DFT results

O vacancy with added NH near the interface of monoclinic HfO2(001) on amorphous SiO2, 2.0 angstroms inside the SiO2 (amorphous) from interface 1 by r2SCAN (remark: one site in one model; a nearby site is lower; a lower state of another sort isn't counted; not checked against measurements) => binding energy (positive if bound) relative to a free NH radical, charge 0 before and after 6.59 eV, binding energy (positive if bound) relative to a free NH radical (Fermi level at the CBM of monoclinic HfO2) 6.59 eV